DFT results

Formula; Symmetry; Case; Theory; Remark; Isotropic hyperfine constant a(²⁹Si) [MHz]; b(²⁹Si) (A∥ = a + 2b) [MHz]
diamond cubic Si; Fd-3m; In on Si's site next to interstitial Si, charge 0, spin 1/2, about Cs symmetry, nucleus: Si with 4 Si at 2.36 to 2.37 Å, 4.72 Å from the atom with the most spin; HSE; "probably depends on the cell's size; the isotropic part lacks core polarization"; -83.3; -1.94